First-principles data

Formula & Theory & Remark & Result \\
\hline
Ta(110) in contact with Al-terminated Ti$_2$AlN(0001) (211 MAX structure) & r2SCAN+rVV10 & - & interfacial cleavage energy 4.07 J/m^2; work of adhesion (capped at twice the metal surface energy) 4.07 J/m^2; Young–Dupré contact angle 65 degrees; vertical distance across the interface 2.24 Å \\
interface of Bi$_{0.5}$La$_{0.5}$InO$_3$ with KTaO$_3$ on a (001) KTaO$_3$ substrate & a dielectric-dependent hybrid + spin-orbit coupling & this method failed a lab check: barrier for electrons & conduction band offset (KTaO3 relative to Bi0.5La0.5InO3) -1.083 eV \\